First-principles data

crystal, symmetry, case, experiment, functional, VBM depth below vacuum [eV]
In3PAsSb, P3m1, "(11-20) surface, 4.3 Å film", -, PBE, 4.98
Bi2O2Se, "I4/mmm, #139", "(101) face, t_film = 7.4 Å", "Bi2O2Se (I4/mmm): ionisation energy 5.1 eV (n-type, valence band level)", HSE06@PBE, 5.30
HfS2, -, free-standing 2D crystal, -, TPSS, 6.49
PtTe2, "P-3m1, #164", "(10-10) face, t_film = 3.5 Å", -, PBE+D3(BJ)-ATM, 4.69
BiSbTe3, -, "Si_Sb defect in a sheet, +0.8% in-plane biaxial strain, 14.3% Si doping", -, PBEsol, 4.94
ordered GeSe0.5Te0.5, "P21/m, #11", "free-standing 2D crystal, 2 ML", -, PBEsol, 4.40
Bi2SSe2, "R-3m, #166", "free-standing 2D crystal, 3 ML", -, r²SCAN+rVV10, 5.71
t-HfO2, -, "(100) face, t_film = 19.7 Å", -, PBE, 5.74